{"formula": "Gd₃Ga₅O₁₂ (gadolinium gallium garnet)", "sg": "Ia3̄d, no. 230", "case": "neutral oxygen vacancy defect, under oxygen-rich conditions", "xc": "r2SCAN", "E_form [eV]": 5.0}
{"formula": "InVO4", "sg": "Cmcm", "case": "neutral O vacancy, site 8f at 0 0.25 0.05, O-rich", "xc": "r2SCAN", "E_form [eV]": 4.6}
{"formula": "CaNi₂P₂ (calcium nickel phosphide)", "sg": "I4/mmm, no. 139", "case": "neutral nickel vacancy defect, under nickel-rich conditions", "xc": "r2SCAN", "E_form [eV]": 0.9}
{"formula": "YRuGa3", "sg": "Pm-3m", "case": "neutral Ga vacancy, site 1b at 0.5 0.5 0.5, Ga-rich", "xc": "r2SCAN", "E_form [eV]": 1.4}
{"formula": "Hf (hafnium)", "sg": "Im3̄m, no. 229", "case": "neutral vacancy, under hafnium-rich conditions", "xc": "r2SCAN", "E_form [eV]": -1.3, "experimental value": "Hf (α (hcp), P63/mmc): vacancy formation energy 2.45 eV"}
{"formula": "CaMg2As2", "sg": "P-3m1", "case": "neutral As vacancy, As-rich", "xc": "r2SCAN", "E_form [eV]": 4.5}
{"formula": "Ag₂BeSiTe₄", "sg": "I4̄, no. 82", "case": "neutral beryllium vacancy defect, under beryllium-rich conditions", "xc": "r2SCAN+rVV10", "E_form [eV]": 1.4}
{"formula": "6H-perovskite Ba₃NiO₉Ru₂", "case": "neutral oxygen vacancy defect, Wyckoff position 6h (0.52, 0.03, 0.25), in the O-rich limit", "xc": "r2SCAN+U", "E_form [eV]": 3.6}
{"formula": "tolovkite (IrSbS)", "sg": "P213", "case": "neutral S vacancy, S-rich", "xc": "r2SCAN", "E_form [eV]": 3.7}
{"formula": "Zn4B6O12Se", "sg": "I-43m", "case": "neutral Zn vacancy, Zn-rich", "xc": "r2SCAN", "E_form [eV]": 6.2}
{"formula": "ClMoO₄Sm", "sg": "C2/m, no. 12", "case": "neutral molybdenum vacancy defect, under molybdenum-rich conditions", "xc": "r2SCAN", "E_form [eV]": 11.7}
{"formula": "UCrB4", "sg": "Pbam", "case": "neutral Cr vacancy, Cr-rich", "xc": "r2SCAN", "E_form [eV]": 2.5}
{"formula": "beta-lead(II) oxide", "case": "neutral oxygen vacancy defect, under oxygen-rich conditions", "xc": "r2SCAN+rVV10", "E_form [eV]": 3.6}
{"formula": "VSb2O5", "sg": "Pnma", "case": "neutral Sb vacancy, Sb-rich", "xc": "r2SCAN+U", "E_form [eV]": 2.8}
{"formula": "SrTiO₃ (strontium titanate)", "sg": "Imma, no. 74", "case": "neutral titanium vacancy defect, under titanium-rich conditions", "xc": "r2SCAN", "E_form [eV]": 14.2}
{"formula": "CuNb2O6", "sg": "Pbcn", "case": "neutral Nb vacancy, Nb-rich", "xc": "r2SCAN", "E_form [eV]": 13.2}
{"formula": "CsEuS₄Si", "sg": "P2₁2₁2₁, no. 19", "case": "neutral sulfur vacancy defect, Wyckoff position 4a at (0.07, 0.75, 0.86), S-rich limit", "xc": "r2SCAN+rVV10", "E_form [eV]": 0.2}
{"formula": "Mn3Al9Si", "sg": "P63/mmc", "case": "neutral Mn vacancy, Mn-rich", "xc": "r2SCAN", "E_form [eV]": 1.5}
{"formula": "SrV₄O₁₀ (strontium vanadium oxide)", "sg": "P1̄, no. 2", "case": "neutral vanadium vacancy defect, Wyckoff position 2i (0.46, 0.38, 0.34), V-rich limit", "xc": "r2SCAN+U", "E_form [eV]": 6.6}
{"formula": "BLaNNi", "sg": "P4/nmm, no. 129", "case": "neutral nickel vacancy defect, under nickel-rich conditions", "xc": "r2SCAN", "E_form [eV]": 1.4}
{"formula": "rhombohedral tricalcium silicate", "sg": "R3m, no. 160", "case": "neutral oxygen vacancy defect, Wyckoff position 3a at (0, 0, 0.16), O-rich limit", "xc": "r2SCAN", "remark": "Another defect let the crystal relax to a form that is 6 meV per atom lower, so the crystal is unstable at 0 K, and these numbers are for the undistorted form", "E_form [eV]": 5.8}
{"formula": "Al₂O₅Si", "sg": "Pnnm, no. 58", "case": "neutral silicon vacancy defect, under silicon-rich conditions", "xc": "r2SCAN", "E_form [eV]": 13.9}
{"formula": "Ag₂SiO₃ (silver metasilicate)", "sg": "P2₁2₁2₁, no. 19", "case": "neutral silver vacancy defect, Wyckoff position 4a at (0.02, 0.09, 0.28), Ag-rich limit", "xc": "r2SCAN", "E_form [eV]": 0.9}
{"formula": "YMo₆Te₈ (yttrium molybdenum telluride)", "sg": "R3̄, no. 148", "case": "neutral molybdenum vacancy defect, under molybdenum-rich conditions", "xc": "r2SCAN+rVV10", "E_form [eV]": 1.9}
{"formula": "ZrSi2-type hafnium digermanide", "case": "neutral germanium vacancy defect, Wyckoff position 4c at (0, 0.44, 0.25), Ge-rich limit", "xc": "r2SCAN", "E_form [eV]": 0.5}
{"formula": "Sc2RhB6", "sg": "Pbam", "case": "neutral Sc vacancy, site 4g at 0.06 0.13 0, Sc-rich", "xc": "r2SCAN", "E_form [eV]": 4.0}
{"formula": "SrPdF4", "sg": "I4/mcm", "case": "neutral Pd vacancy, Pd-rich", "xc": "r2SCAN", "E_form [eV]": 2.7}
{"formula": "Ba₃FeN₃ (barium iron nitride)", "sg": "P6₃/m, no. 176", "case": "neutral nitrogen vacancy defect, under nitrogen-rich conditions", "xc": "r2SCAN", "E_form [eV]": 2.5}
{"formula": "monoclinic lanthanum tantalate", "sg": "P2₁/c, no. 14", "case": "neutral lanthanum vacancy defect, under lanthanum-rich conditions", "xc": "r2SCAN", "E_form [eV]": 13.8}
{"formula": "BaFe2OS2", "sg": "Pmmn", "case": "neutral O vacancy, O-rich", "xc": "r2SCAN", "E_form [eV]": 5.0}
{"formula": "epsilon-NiIn", "sg": "P6/mmm", "case": "neutral Ni vacancy, Ni-rich", "xc": "r2SCAN", "E_form [eV]": 1.2}
{"formula": "BaZrO3", "sg": "I4/mcm", "case": "neutral O vacancy, site 4a at 0 0 0.25, O-rich", "xc": "r2SCAN", "E_form [eV]": 7.0}